First-principles data

AgGaTeS in Cc, monoclinic, (010) surface plane / r²SCAN+rVV10 / ionisation energy 5.67 eV